{"formula": "Cu1 Se1 Tl1", "sg": "P63/mmc, no. 194", "case": "on the lattice of KCuSe", "xc": "r²SCAN", "median energy of the optical transitions [eV]": 3.209}